HSE06 on r2SCAN geometries predicts that the single Shockley stacking fault (1SSF) (4,2) on the (0001) plane of SiC (P63mc, hexagonal) (6H polytype, Zhdanov numbers counted towards the Si face, repeated every 45 Å) has a calculated band gap without the fault of 2.913 eV.